Calculated properties

Compound	Space group	Case	Functional	Remark	Result	expt.
GeZrO4	Cmmm, #65	uniaxial strain ∥ [010]: +2%, transverse dimensions constant	PBE0@PBE	-	theoretical smallest valence-to-conduction band gap at the same k-point 3.959 eV	-
MgAl2HfO6	P-3m1, #164	-	r2SCAN meta-GGA	-	theoretical smallest valence-to-conduction band gap at the same k-point 2.773 eV	-
Ga4Al2N3As3	P3m1	-	SevenNet-l3i5 (machine-learned potential)	-	isotropic shear modulus μ (Hill approximation) 26.90 GPa; VRH Young's modulus 71.90 GPa; elastic tensor component C11 97.52 GPa; elastic tensor component C12 49.64 GPa; elastic tensor component C13 59.24 GPa; elastic tensor component C33 145.1 GPa	-
Sr2HfPbO6	P4/mmm, #123	-	DFT (PBEsol)	-	CBM effective mass 0.23 m₀	-
NbReSe2Te2	P3m1, #156	-	PBE+D3(BJ)	-	magnetization M 0.02 Bohr magnetons per atom	-
TiN	-	with the lattice vectors of GaN	DFT (PBEsol)	-	density of electronic states g(E) within roughly 0.2 eV on either side of the Fermi level 0.408 states/eV per atom; ⟨v_F⟩ 7.222 10⁵ m/s; isotropic shear modulus μ (Hill approximation) 194.9 GPa; VRH Young's modulus 476.7 GPa; elastic tensor component C11 608.4 GPa; elastic tensor component C12 125.5 GPa	unstrained TiN (Fm-3m): shear modulus = 173 GPa (Brillouin scattering), Young's modulus = 345 GPa; unstrained TiN (cubic, Fm-3m): C11 = 625 GPa, C12 = 171 GPa
Sb	Pm-3m, #221	-	vdW-DF-cx	-	density of electronic states g(E) within roughly 0.2 eV on either side of the Fermi level 0.476 states/eV per atom; ⟨v_F⟩ 16.02 10⁵ m/s	-
β-Sn3N4	-	-	SevenNet-l3i5+D3(BJ) (machine-learned potential)	-	cell volume per atom 17.0 Å³/atom	-
YSc2InP4	I4/mmm	-	PET-MAD-S 1.6 (machine-learned potential)	without LO-TO splitting	highest optical phonon frequency at Γ 333 cm-1	-
Zn3In2S6	P3m1	+3.6% biaxial strain in the (0001) plane, other dimensions held	PBE+D3	-	strain-induced change in total energy 25.31 meV atom⁻¹; mean biaxial stress (tension positive) 4.827 GPa	-
In2Ga3AlP6	P3m1, #156	-	SevenNet-l3i5 (machine-learned potential)	-	lowest zone-centre optic mode frequency (negative when imaginary) 40.65 cm-1	-
Zn2SSe	P3m1, #156	+1% isotropic strain within the (0001) plane	PBE+U	-	hole conductivity effective mass (directional harmonic mean) 0.359 m₀; strain-induced change in total energy 1.687 meV atom⁻¹; mean biaxial stress (tension positive) 1.260 GPa	-